With r2SCAN, we obtain for K$_4$NaNp$_3$O$_{12}$ (Im$\bar{3}$m) a Np–O nearest-neighbor distance of 1.87 Å, a Na–O nearest-neighbor distance of 2.41 Å and a K–O nearest-neighbor distance of 3.03 Å.

Calculations on LiSm2FeO6 (R-3) with r²SCAN+U yield a Fe–O nearest-neighbor distance of 1.84 Å, a Li–O nearest-neighbor distance of 2.00 Å and a Sm–O nearest-neighbor distance of 2.32 Å.

With r2SCAN, we obtain for Ca$_9$Al$_4$ (I4/m) a Ca–Al nearest-neighbor distance of 3.17 Å.

Calculations on MnH₂Cl₆ (C2/c, monoclinic) with r²SCAN+U+rVV10 yield a H–Cl nearest-neighbor distance of 1.30 Å and a Mn–Cl nearest-neighbor distance of 2.18 Å.

Calculations on SrMg$_2$Sn (P4/nmm) with r2SCAN yield a Mg–Sn nearest-neighbor distance of 2.94 Å and a Sr–Sn nearest-neighbor distance of 3.44 Å.

Calculations on Cs$_4$AuCl$_3$ (Cmmm) with r²SCAN+rVV10 yield a Cs–Cl nearest-neighbor distance of 3.44 Å and a Cs–Au nearest-neighbor distance of 3.53 Å.

Calculations on CdH$_2$P$_2$O$_7$ (C2/c) with r2SCAN yield a H–O nearest-neighbor distance of 1.01 Å, a P–O nearest-neighbor distance of 1.48 Å and a Cd–O nearest-neighbor distance of 2.19 Å.

Calculations on ordered Au$_2$In$_{0.5}$Al$_{0.5}$ (P2$_1$/m) with r2SCAN yield an Au–Al nearest-neighbor distance of 2.53 Å and an Au–In nearest-neighbor distance of 2.79 Å.